formula	case	theory	remark	result
near-interface P_C–H complex in the SiO2/4H-SiC(11-20) system	d = 2.1 Å into 4H-SiC from interface 1	HISS	one site in one model; not checked against measurements	passivation reaction energy (negative if exothermic) exchanging atoms with H2 molecules (Fermi level at mid-gap of 4H-SiC) -0.27 eV
N vacancy with added H near the SiO2/GaN(1-100) interface	d_int = 0.5 Å (in GaN, from interface #1)	r²SCAN	one site in one model; includes a wider rearrangement of the stack; its depth differs with its charge; not checked against measurements	passivation reaction energy (negative if exothermic) exchanging atoms with H2 molecules (Fermi level at mid-gap of GaN) -0.42 eV